First-principles data

Formula  Symmetry  Case  Theory  Remark  net magnetization [μB per atom]  expt.
niobium molybdenum rhenium sulfide (NbMo2ReS8)  P-6m2, #187  -  PBE+D3(BJ)  -  0.0  -
Fe<sub>5</sub>CoB<sub>6</sub>  Amm2  +2.4% biaxial strain in the (100) plane  PBE  -  0.6  -
Fe<sub>5</sub>Co<sub>3</sub>Pt<sub>2</sub>  P4/mmm  -3% biaxial strain in the (001) plane, other dimensions held  PBEsol  -  1.9  -
filled skutterudite NaCo4Sb12  -  -  PBE  -  0.0  -
LiMoPO<sub>5</sub>  Pnma  +1% biaxial strain in the (100) plane, other dimensions held  LDA  -  0.2  -
CsVBr<sub>3</sub>  P6<sub>3</sub>/mmc  +1.5% biaxial strain in the (10-10) plane  PBE  not the ground state  0.6  -
Gd3Ir4As4  I-43m  -  PBE+U  -  2.0  -
triiron silicide (Fe<sub>3</sub>Si)  Pm-3m  -  revTPSS  -  1.6  Fe3Si (DO3, Fm-3m): saturation moment per atom 1.2 μB (extrapolated to 0 K)